Simulation summary

Crystal; System; Theory; Remark; Result
surface reaction SiH2I2* → SiHI2* + H* on the silicon-terminated (111) face of C54-phase TiSi2 at an initial N(CH3)2 coverage of 3.7 per nm²; supercell area of 1.36 nm²; rev-vdW-DF2; "this method missed its lab check on clean surfaces' barriers; the layer rearranges into a higher form than its reference, and a lower one may exist"; reverse E_a relative to isolated adsorbed products 1.51 eV
wurtzite Al0.75Sc0.25N with 4.17% Zn and 4.17% Zr on the cation sublattice; zero external stress, single Al32Sc12Zr2Zn2N48 SQS cell, concerted ferroelectric switching via layered hexagonal geometry; HSE06 on r2SCAN+rVV10 geometries; -; computed bandgap energy (at the transition state) 2.98 eV
Si; nickel–sulfur defect pair (Ni_i–S_Si), charge +2, C1 symmetry, atom: the defect's S, with 1 Ni and 4 Si as neighbours; PBEsol at r2SCAN's lattice; -; Einstein frequency along the stiffest axis (all other atoms fixed, 64-site supercell, single k-point) 321 cm⁻¹
Mo(PF3)6 on Si-terminated tetragonal MoSi2(112) with 3.6 preadsorbed I atoms per nm²; supercell area of 1.65 nm²; rev-vdW-DF2; -; "length of the longest Mo-P bond within the adsorbed species 2.37 Å; length of the longest F-P bond within the adsorbed species 1.58 Å"